We ran RPBE + defect scattering theory on P_Si in orthorhombic zirconium disilicide [Cmcm] (the 4c Si site whose nearest neighbor is Si at 2.39 Å) (remark: not checked against measurements) and found that its residual resistivity in the dilute limit (averaged over directions) is 3.47 μΩ cm per at.%.